With HSE06-D3(BJ)//r2SCAN+rVV10, we obtain for the reaction O-H* + MoO2Cl2 → O-MoO2Cl* + HCl at a full inhibitor layer of chlorotrimethylsilane (bound by SiMe3Cl + H* → SiC3H9* + HCl; 2.7 per nm²), less one molecule per cell, on amorphous Al2O3 film surface with an areal OH density of 7.2/nm² (supercell area of 1.11 nm²) (remark: not checked against measurements; one patch of a glass that a learned potential made; the slab has a lower form) a transition-state energy (relative to the separated reactants) of -0.22 eV, an activation barrier (from the adsorbed state) of 0.99 eV, a reaction energy (from the separated reactants to the adsorbed products) of -0.90 eV and a reaction energy (from the separated reactants to the separated products) of -0.49 eV.
With transition-state theory on r2SCAN+rVV10, we obtain for MoO2Cl2 adsorbed on a full inhibitor layer of ethanol (bound by EtOH → C2H5O* + ½ H2; 4.2 per nm²) on clean platinum (111) surface (1.67 nm² supercell, gas pressure 10 Pa) (remark: not checked against measurements; the reference layer relaxed to a lower form; with estimated vibrations) a log10 of the equilibrium fractional coverage by the intact molecule, ignoring reactions (400 °C) of -8.2.
Calculations on the reaction Si-O + H2O → Si-OH + H-O of one molecule with one Si-O bond in reduced-density amorphous SiO2 (lowest identified by screening such bonds) with rev-vdW-DF2 on r2SCAN+rVV10 geometries (remark: the same calculation in r2SCAN+rVV10 missed its lab check on reaction energies; the glass is a bond-switching model) yield a reaction energy (from the free gas and the empty glass, negative if favourable) of -0.45 eV.
Calculations on the reaction Ru(PhEt)* + O* → Ru(cyclo[C(CHCH3)CHCHCHCHCH])* + OH* on Ru(10-11) (PhEt: ethylbenzene) with RPBE//rev-vdW-DF2 (remark: this method puts whole depositions too far uphill) yield a reaction energy (each species adsorbed separately) of 0.57 eV.
Calculations on Zr-site Mn in monoclinic ZrO2 [P2_1/c, no. 14] with DFT-r2SCAN yield a Bader charge of the Mn atom (defect charge +2) of 2.07 e, a Bader charge of the Mn atom (defect charge +1) of 2.03 e, a Bader charge of the Mn atom (defect charge 0) of 2.00 e, a Bader charge of the Mn atom (defect charge -1) of 1.84 e and a Bader charge of the Mn atom (defect charge -2) of 1.55 e.
With PBEsol ΔSCF on HSE06 geometries, we obtain for an O atom (bonded to 2 Al at 1.73 to 1.78 Å and 1 Zn at 2.10 Å; 2.6 Å from the defect's centre; 0.2 Å into the amorphous InGaZn4O7 from the interface) at C on O's site with added H (charge -1; 1.6 Å into the amorphous InGaZn4O7 from the interface) in a stack of a-Al2O3 on a-InGaZn4O7 (remark: atoms' shifts narrowly missed their lab check; one small model of the interface; a lower structure may be missing) a core-level O 1s binding-energy shift (relative to the same atom without the defect) of -0.60 eV, an initial-state part of the O 1s shift (relative to the same atom without the defect) of -0.48 eV and a final-state (screening) part of the O 1s shift (relative to the same atom without the defect) of -0.12 eV.
With RPBE on rescaled r2SCAN geometries, we obtain for H bound to the Ni vacancy in NiAl [Pm-3m, no. 221] (H coordinated by 1 Ni) (remark: not checked against measurements) a binding energy of interstitial H to the vacancy (positive if they attract, without zero-point energy) of 0.34 eV and a binding energy of interstitial H to the vacancy (positive if they attract, with zero-point energy from r2SCAN) of 0.34 eV.
Calculations on an O atom (neighbours Ga at 1.82 Å (which has 4 O), Ga at 1.89 Å (4 O), In at 2.18 Å (6 O); 2.99 Å from the defect) at an O vacancy holding one H (charge +1; as H on metal; the missing O was bonded to 1 Ga and 2 Zn; nearest metals Ga at 1.7 Å, Zn at 2.0 Å, Ga at 3.0 Å, Zn at 3.1 Å and Ga at 3.7 Å) in amorphous InGaZnO4 of low density (5.53 g/cm³) with LAK on r2SCAN geometries (remark: such values missed their lab check; a learned potential made the glass) yield a quadrupole coupling C_Q of ¹⁷O of 4.48 MHz and a field-gradient asymmetry η of 0.47.
With r2SCAN+rVV10, we obtain for the tetragonal P42/nmc phase of ZrO2 with La (12.5% of cation sites) and Ce (6.25% of cation sites), charge-balanced by vacancies on 3.12% of the O sublattice (σ = 0, single SQS configuration, Zr26La4Ce2O62) (remark: not checked against measurements; the tetragonal cell is distorted, and is tetragonal only on average) a shortest edge of the pseudocubic cell of 5.182 Å, a middle edge of the pseudocubic cell of 5.210 Å and a longest edge of the pseudocubic cell of 5.224 Å.
With HSE06 on r2SCAN+rVV10 geometries, we obtain for o-Hf0.5Zr0.5O2 (Pbcn) (epitaxial constraint: polar phase (001), biaxial strain -2%, orientation of lowest energy for this phase, 1 SQS, Hf16Zr16O64) (remark: not checked against measurements) a highest filled level relative to the polar Pca21 film's (aligned at the anions) of -0.43 eV and a lowest empty level relative to the polar Pca21 film's (aligned at the anions) of 0.17 eV.
Calculations on an O vacancy (charge +1; the missing O was bonded to 3 In and 1 Zn; nearest metals Zn at 2.0 Å, In at 2.1 Å, In at 2.6 Å, In at 3.1 Å and Zn at 3.6 Å) in amorphous mixed oxide of indium, gallium and zinc in the atomic proportions 4:2:3 with DFT-r2SCAN (remark: not checked against measurements; a learned potential made the glass; it may ionize in a larger cell; this form is never the stable one in HSE06) yield a standard deviation of the whole ESR pattern from In, Ga and H hyperfine splittings of 270.4 mT, a standard deviation of the whole ESR pattern from In, Ga and H hyperfine splittings (without the nucleus that adds most) of 49.6 mT and a participation ratio of the spin (as a share of a cell of about 170 atoms) of 0.084.
Calculations on F on O's site in amorphous In-Ga-Zn oxide (In:Ga:Zn = 3:1:2) (at an O site originally bonded to Zn at 1.98 Å, Ga at 2.01 Å, In at 2.08 Å, In at 2.18 Å) with HSE06 (relaxed in HSE06) (remark: a learned potential made the glass; not checked against measurements; one site in one model; may include the glass's own relaxation) yield a transition level below conduction band (+1/-1) of -0.48 eV.